1. NiCl2(10-14) with one added NiCl2 unit, reaction Ni* + 2 Cl* → NiCl2(g) at the added Ni atom (originally bonded to 4 Cl), 1.44 nm² cell: RPBE//r2SCAN+rVV10 (remark: not checked against measurements; its electronic state is in doubt) energy change on desorption of the etch product 0.22 eV
2. gaseous FeI, name: iron monoiodide: B2GP-PLYP-D3(BJ)//ωB97X-D3(BJ) (remark: a ground state's spin is unsure) electronic energy of the quartet relative to the sextet 0.36 eV
3. gold atom replacing platinum in a free-standing 1T-PtSe2 monolayer: dielectric-dependent range-separated hybrid r2SCAN (remark: such values missed their lab check) trap level E_t − E_v (+1/0) 0.83 eV, trap depth E_c − E_t (+1/0) 1.65 eV, charge-state transition energy E(+1/0) on the absolute vacuum scale -5.62 eV, trap level E_t − E_v (0/-1) 1.71 eV, trap depth E_c − E_t (0/-1) 0.77 eV, charge-state transition energy E(0/-1) on the absolute vacuum scale -4.74 eV
4. Al diffusion along the Σ11 (113)[1-10] symmetric tilt grain boundary in fcc Cu: r2SCAN (remark: this method missed its lab check) energy of substitutional Al relative to the lowest-energy Al configuration there 0.00 eV, energy of the Al_Cu–v_Cu pair above the most favourable Al configuration there 0.97 eV, Al interstitial(cy) energy relative to the Al ground-state configuration there 2.03 eV
5. (Y,Sc):Hf0.5Zr0.5O2, tetragonal P42/nmc, 3.12% Y plus 3.12% Sc cation-site substitution with compensating vacancies on 1.56% of O sites, σ = 0, single SQS configuration, Hf15Zr15YScO63: r2SCAN+rVV10 (remark: this method missed its lab check) relative energy (polar Pca2_1 phase = 0) 24.6 meV per formula unit
6. β-Si3N4 (P63/m, #176), Rh_{Si}, most stable geometry for each charge state: HSE06 (remark: not checked against measurements) relaxation volume of the defect with charge 0 5.8 Å3
7. O-site F in amorphous Ga-Zn mixed oxide ([Ga]:[Zn] = 1:1), O site, originally CN = 4 with r(O–Ga) = 1.92, 1.96 Å and r(O–Zn) = 2.00, 2.21 Å, E_C − E_F = 0, w.r.t. ½F2 and ½O2: DD-PBE0 (remark: a learned potential made the glass; not checked against measurements; one site in one model; the ion has left its site, so it's more like an interstitial near a neutral vacancy) ΔE_f (charge -1) 0.24 eV
8. a shorted capacitor of polar (Pca21) Hf0.5Zr0.5O2 (001) between Mo(110) electrodes, 8 cation planes thick, ordered alloy, bcc Mo strained to fit the film, abrupt single-domain model, polarization counted from cubic fluorite, with 1/2 O added for each outermost cation at its top interface: r2SCAN+rVV10 (remark: not checked against measurements) difference in average electron barrier height of the two interfaces (polarization up minus down) 0.15 eV, energy of the up-polarized state relative to the down-polarized state -0.16 J m⁻², first-order offset voltage applied to the top electrode to make P_up and P_down equally stable 0.15 V
9. the gas-phase dissociative ionization e⁻ + Zr(MeCp)2Me(OMe) → Zr(MeCp)2(OMe)⁺ + CH3 + 2 e⁻: B2GP-PLYP-D3(BJ)//ωB97X-D3(BJ) (remark: not checked against measurements) 0 K thermochemical threshold energy 7.88 eV
10. amorphous InGaZnO4 surface at a coverage of 6.9 OH per nm², surface Ga atom (bonded to 4 O, and to F of the adsorbate; 1.1 Å below the adsorbate-free surface's top heavy atom) beside the adsorbed product of the step O-H* + WF6 → O-WF5* + HF, coverage 0.86 × 10¹⁴ cm⁻²: HSE06 ΔSCF on r2SCAN+rVV10 geometries (remark: its lab check passed, but had no case like this; one small patch, and a learned potential made the glass; the surface is metastable, as it has a lower form; the product may have lower forms) Ga 2p3/2 binding energy shift relative to the substrate peak 0.80 eV
11. hexagonal LuIr3B2 (P6/mmm, #191): r2SCAN+SOC (remark: not checked against measurements; the lattice has imaginary phonons at 295 K in one or more functionals) ρλ along the a axis at constant λ 26.9 ×10⁻¹⁶ Ω m², (ρ₀λ)_c, constant mean free path 9.38 ×10⁻¹⁶ Ω m², product of bulk resistivity and electron mean free path, averaged over current directions, with constant mean free path 16.6 ×10⁻¹⁶ Ω m²
12. Si(100)-(2×1), with one Cl on each dimer atom, etch step Cl2(g) → Cl (held as an anion, near the surface but with no covalent bond to it) + Cl (on the site's own Si and its neighbour Si), with the surface's Si-Si (the named bond) parted (the first reaction of Cl2 near the Si-Si dimer bond of (*Si)2(*SiCl)SiCl), 1.18 nm² cell: HSE06-D3(BJ)//r2SCAN+rVV10 with a ωB97M-V cluster correction (remark: not checked against measurements) energy of adsorption before the reaction step (negative if bound) -0.18 eV, reaction energy from the separated reactants to the product 0.08 eV
13. freestanding ZrO2 membrane with (101) faces and 8 cation layers, derived from the polar oIII polymorph (Pca2_1), P along c, 1 F⁻ adsorbed on the P+ surface and 1 F substituting for O on the P− surface per 37 Å²: r2SCAN+rVV10 (remark: not checked against measurements) polar displacement at the film center normalized to the bulk value (along the bulk polar direction) 109 %, abs. IP polar displacement, cations vs. anions, film center 0.213 Å, cation off-centring towards the positive face, measured relative to the anions at the film centre 0.232 Å
14. clean (111) surface of iridium, Pt atom (in C9H15Pt; bonded to 8 C) of the adsorbed product of the step Pt(MeCp)Me3 → C9H15Pt* + H* (Pt(MeCp)Me3 dissociates at a C-H bond of the ring's methyl), coverage 0.98 × 10¹⁴ cm⁻²: r2SCAN ΔSCF on r2SCAN+rVV10 geometries (remark: not checked against measurements; the product may have lower forms; a charge-transfer final state, so the main line may lie higher; less sure for a transition metal in a compound) core-level Pt 4f7/2 binding-energy shift (relative to Pt bonded to 8 C in gaseous Pt(MeCp)Me3, after adding the adsorbate-free surface's work function) -0.07 eV, final-state (screening) part of the Pt 4f7/2 shift (relative to Pt bonded to 8 C in gaseous Pt(MeCp)Me3, after adding the adsorbate-free surface's work function) -2.48 eV
15. product complex of the gas-phase protolysis Ru(EtCp)2 + N2H4 → Ru(NH2NH)(EtCp) + EtCpH, singlet; EtCpH: 1-ethylcyclopentadiene: r2SCAN-D4//ωB97X-D3(BJ) (remark: not checked against measurements) enthalpy relative to the separated reactants at 298 K 93.8 kJ mol⁻¹
16. the reaction IrCl* + H* → Ir* + HCl* on Al/Ir-terminated IrAl(110): optB88-vdW//rev-vdW-DF2 (remark: this method puts whole depositions too far uphill) reaction energy with each species adsorbed separately 1.87 eV
17. amorphous In-Zn oxide (In:Zn = 1:1), In atom (bonded to 5 O; 3.94 Å from the defect) at an O vacancy (charge 0; the missing O was bonded to 1 In and 3 Zn; nearest metals Zn at 1.4 Å, Zn at 1.8 Å, Zn at 1.9 Å, In at 2.3 Å and Zn at 3.0 Å): r2SCAN (remark: not checked against measurements; a learned potential made the glass; with the core hole its sign may differ) initial-state In 1s core-level binding energy shift relative to the In average in the defect-free film 0.07 eV, In 1s binding energy shift in the initial-state approximation, relative to the same atom without the defect 0.04 eV
18. Pt(CH2CHCH2)2 + CH3OH → Pt(CH2CHCH2)(CH3O) + CH3CHCH2 protolysis transition state in the gas phase, along the singlet reaction coordinate: ωB97X-D3(BJ) H···C separation in the nascent bond 1.34 Å, Mayer bond order of the incipient H···C bond 0.57
19. freestanding HfO2 membrane with (100) faces and 6 cation layers, derived from the polar oIII polymorph (Pca2_1), polar c axis, 1 O replaced with Cl (2 Cl per O) on each face of a 25 Å² surface cell: r2SCAN+rVV10 (remark: not checked against measurements) mean surface M–(μ_3-O) bond distance 2.09 Å, mean Bader charge of 3-coordinate oxygen at the surface -1.29 e, mean surface M–(μ_4-O) bond distance 2.18 Å, mean Bader charge of 4-coordinate oxygen at the surface -1.34 e
20. BOC(CH3)(CHC(CH3)(O)) surface species on Ru(10-11): r2SCAN+rVV10//rev-vdW-DF2 (remark: the same calculation in rev-vdW-DF2 missed its lab check) reaction energy of formation from gaseous BH3, H2O, CH4 and H2 1.11 eV
21. a 5-atom Pt cluster on Ti(0001), lowest form found, unreacted with the surface: PBEsol (remark: the same calculation in r2SCAN+rVV10 missed its lab check; includes a change of the slab's own moment; the program warned about an electronic state; the slab's magnetism may be an artefact) per-atom dissociation energy of the supported cluster into isolated adatoms -0.05 eV
22. the gas-phase ion-pair formation e⁻ + Ru(dmbd)(CO)3 → Ru(dmbd)(CO)2⁻ + CO⁺ + e⁻, dmbd: 2,3-dimethylbutadiene: B2GP-PLYP-D3(BJ)//ωB97X-D3(BJ) (remark: not checked against measurements) 0 K thermochemical threshold energy 14.65 eV
23. Ge_3≡Ge• + H near the HfO2/Ge(001) interface, depth 0.4 Å in the Ge, upper (001) face against HfO2, interface 1: HISS (remark: one site in one model; a lower structure may be missing; not checked against measurements) binding energy with respect to atomic H (positive = exothermic binding), q = 0 → 0 2.89 eV, H binding energy with respect to the isolated atom, Fermi energy at the valence-band edge of Ge (positive if binding is favourable) 2.89 eV, H binding energy with respect to the isolated atom, Fermi energy at the centre of the Ge band gap (positive if binding is favourable) 2.78 eV, energy required to remove H as a free atom with E_F at the bottom of the Ge conduction band 2.31 eV
24. wurtzite AlN with 8.33% Mg and 8.33% Si on the cation sublattice, (0001) layer biaxially strained by 0%, one quasi-random Al40Mg4Si4N48 structure, one polar domain: PBEsol (remark: the same calculation in r2SCAN+rVV10 missed its lab check) clamped-film piezoelectric coefficient d33,f along the film normal 4.70 pm/V
25. solid Ir(C13H19)(cod) (C13H19 has SMILES C=C(C)[CH-]C1=CCC2CC1C2(C)C), molecules packed in space group P21, Z(primitive) = 4: r2SCAN+rVV10//rev-vdW-DF2 (remark: the same calculation in rev-vdW-DF2 missed its lab check on differences between like compounds) vibrationless sublimation energy Δ_subE at 0 K 129.5 kJ mol⁻¹, enthalpy of sublimation at 298 K, estimated as the static sublimation energy minus 2RT 124.5 kJ mol⁻¹
26. orthorhombic TiSi2 (Cmcm, #63), Al_{Ti}: RPBE (remark: not checked against measurements) ΔE_f relative to the most stable Al site (Ti-rich limit set by E_f = 0 for a native defect) 3.73 eV, ΔE_f relative to the most stable Al site (Si-rich limit set by E_f = 0 for a native defect) 0.45 eV, relative formation energy of Al (most stable site = 0) at chemical potentials midway between the two limits 2.09 eV
27. reaction Nb(CH3O)5(g) + 8 SiH2I2(g) → NbSi2(s) + 5 SiI3OCH3(g) + SiH3I(g) + 13/2 H2(g): ωB97M-V with measured sublimation enthalpies and rev-vdW-DF2's formation energy of the solid (remark: this method missed its lab check) reaction enthalpy at 298 K -4.45 eV
28. aqueous [TeCl2(OH)2(H2O)], distorted square pyramidal, singlet: ωB97M-V/SMD//B3LYP-D4 with no outer waters intrinsic atomic orbital (IAO) charge of the Te atom 1.91 e, average IAO charge per Cl ligand -0.55 e, mean IAO fragment charge per hydroxido ligand -0.45 e, IAO fragment charge of coordinated H2O 0.08 e, IAO charge on the most positive H 0.427 e
29. hydrolytic B-O cleavage of BF2-OSi(OH)3 (a cluster representing borosilicate glass) by aqueous acid (H3O⁺), 3 added explicit waters, c(etchant) = 1 mol/L, along the associative path: LC-ωPBE-D3(BJ)/SMD//B3LYP-D4 (remark: this method missed its lab check; no saddle was found, so a constrained structure stands in for it; probably too high, as the hydronium must stay beside the bond) ΔG(TS3, B–O cleavage + H transfer) vs. separated reactants at 25 °C 48.1 kJ mol⁻¹
30. bare TiN(100), ordered monolayer of the carboxylic acid C9H18O2 (R-COOH → RCOO* + ½ H2, R = octyl): optB88-vdW on rev-vdW-DF2 geometries (remark: this kind of calculation missed its lab check) energetically most favorable coverage on a per-molecule basis (out of 3.2, 3.74 and 4.48) 4.48 molecules/nm²
31. H-transfer step from adsorbed CH2CHCH to the Rh(111) surface, CH2CHCH* → CH2CHC* + H*: rev-vdW-DF2 d_TS(C-H), breaking bond 1.57 Å, abs(ν_imag) at the TS, rigid slab 770 cm-1, q_ads(TS), net Bader charge -0.32 e, change in forward activation energy on including zero-point energy -0.14 eV
32. Mg/O co-substituted wurtzite AlN (2.08% of cation sites Mg, 2.08% of anion sites O), σ = 0, single SQS configuration, Al47MgN47O: PBEsol (remark: the same calculation in r2SCAN+rVV10 missed its lab check) thickness-mode electromechanical coupling coefficient kt² 7.9 %